Calculated properties

## Al1 Pd5 Zn4 in P4/mmm, #123
optB88-vdW results
density of electronic states g(E) within roughly 0.2 eV on either side of the Fermi level: 0.381 states/eV per atom